DFT results

r2SCAN run on Zr3PSe3 (P21/m) finished: formation energy = -1.59 eV/atom
r2SCAN run on NdAu2Sn (P63/mmc) finished: formation energy = -0.76 eV/atom